When the F–As complex (F_i–As_Si) in 4H-carborundum (most stable geometry for each charge state) is calculated with r2SCAN (remark: not checked against measurements), the relaxation volume in charge state 0 is 10.8 Å³, the dE_f/dε for biaxial strain in the (001) plane, tension positive, q = 0 is -267 meV/%, the strain derivative of the defect formation energy for uniaxial stress along [100] (tensile strain positive), charge state 0, minimum over defect orientations is -111 meV/% and the dE_f/dε for uniaxial stress ∥ [100] (ε > 0 in tension, q = 0, max. over orientations) is -99 meV/%.

When Zr replacing Y in C-type yttrium sesquioxide (most stable geometry for each charge state) is calculated with r2SCAN (remark: not checked against measurements), the relaxation volume in charge state +1 with the Fermi level at the valence band maximum is -7.1 Å³, the relaxation volume in charge state +1 with the Fermi level at the conduction band minimum is -2.8 Å³, the biaxial strain coefficient of the defect formation energy ((001) plane, tensile positive), lowest value over all orientations, charge state +1, Fermi energy at the valence-band edge is 63 meV/%, the (dE_f/dε_∥)_max over orientations, (001) biaxial strain, tension positive, q = +1, EF = E_VBM is 68 meV/%, the strain derivative of the defect formation energy for uniaxial stress along [110] (tensile strain positive), charge state +1, EF at the VBM, minimum over defect orientations is 13 meV/% and the strain coefficient of the formation energy (tension positive) for uniaxial loading along [110] with free lateral relaxation, most positive over orientations, charge +1, Fermi level at EV is 38 meV/%.